DFT results

Q: What does SCAN give for PbCdI4 (space group P3m1)?
A: The calculated smallest direct gap is 2.586 eV.

Q: What does GW (G₀W₀@PBEsol) give for BaZnNF (space group #129)?
A: The calculated smallest direct gap is 2.398 eV.

Q: What does HSE06@PBE give for In2GaAlN4 (space group #156)?
A: The calculated smallest direct gap is 1.544 eV.

Experiment gives Si (Fd-3m) a smallest direct gap of 3.48 eV.
Q: What does HSEsol give for silicon?
A: The calculated smallest direct gap is 3.303 eV.

Q: What does HSE06@PBE give for ordered GeS0.25Se0.75 (space group #6) (under biaxial strain of -0.5% in the (001) plane)?
A: The calculated smallest direct gap is 1.503 eV.

Q: What does WC give for ordered Ba0.5Ca0.5O (space group #123)?
A: The calculated smallest direct gap is 2.153 eV.

Task: estimate the GW (G₀W₀@PBE) result for vacancy-ordered double perovskite cesium tellurium chloride (at 3 gigapascals).
Answer: calculated smallest direct gap 4.018 eV

Q: What does WC give for ordered KCl0.75Br0.25 (space group #166) (under biaxial strain of +3% in the (0001) plane)?
A: The calculated smallest direct gap is 4.643 eV.